[r2SCAN+U] LiMnPO4 (Cc): enthalpy of formation = -2.50 eV/atom